| formula | space group | system | theory | remark | VBM depth below vacuum [eV] |
|---|---|---|---|---|---|
| Sb2AsSe2 | C2/m | sheet, 2 layers | rVV10 | - | 4.39 |
| Mo2S2SeTe | #12 | nanosheet, 3 layers | optB86b-vdW | doubtful | 4.81 |
| AgBiSF2 (100) surface | #63 | 5.7 Å film | HISS+SOC | - | 7.61 |
| MoTlOCl4 | - | P substituting for O in a sheet, 1 in 4 | PBEsol | - | 5.97 |
| CsAlH2 | Cmcm | (100) surface, 5.9 Å film | PBEsol | - | 1.96 |
| MgCd2HgTe4 (11-20) surface | #156 | 9.2 Å film | r2SCAN | - | 5.65 |
| Bi3SbS6 | Cmc21 | (110) surface, 8.5 Å film | r2SCAN | - | 5.39 |
| MgCdZn3Te5 | - | thin (010)-oriented layer, about 9 Å thick (on the ordered crystal's own axes), with S for the outermost Te | optPBE-vdW | - | 5.63 |
| CuBiSF2 (110) surface | #63 | 7.3 Å film | r²SCAN+SOC | - | 5.80 |
| Ag2Cr2SiS6 (010) surface | #12 | 15.4 Å film | MS1 | not the ground state | 5.39 |
| ordered PbS0.6Te0.4 (010) surface | #166 | 4.3 Å film | LDA | - | 4.95 |
| Pb2CdSe2Te (11-20) surface | #164 | 8.6 Å film | WC | - | 4.86 |